Calculated properties

Sn2GeSiO8 [C2]
functional: PBE
lattice parameter along the a axis: 7.413 Å
lattice constant b: 7.382 Å
unit-cell parameter c: 7.713 Å
theoretical density: 3.668 g/cc
mean nearest-neighbor separation: 1.748 Å
β (conventional cell): 90.24 degrees

AlGaNSb [Pmm2]
functional: PBE
N(E) within ~0.2 eV of EF: 0.309 states/eV per atom
Fermi velocity averaged over the Fermi surface: 7.212 10⁵ m/s

N₂Sr [I4/mmm]
functional: PET-OMAD-S (machine-learned potential)
formation energy: -0.66 eV atom⁻¹

FeGe₂Mn₅ [Amm2], applied [100]–[010] shear of +3%
functional: LDA
calculated band gap: 0.00 eV

GaMgO₄Sc [R3m]
functional: PBEsol
average volume per atom: 11.2 Å³ per atom

Cr₂SbTe [P-6m2], +2.4% (0001) biaxial strain
functional: AM05
average volume per atom: 20.4 Å³ per atom

CuNi [Cmmm]
functional: vdW-DF-C09
remark: doubtful: it includes the strain energy of another functional's geometry
energy relative to the CuPt-type phase: 49.57 meV per atom

ordered MgS₀.₅Se₀.₅ [P4/mmm], uniaxial [110] strain of -0.75%
functional: MACE-MPA-0 (machine-learned potential)
lowest Γ-point phonon frequency excluding acoustic modes (imaginary reported as negative): 87.92 cm^-1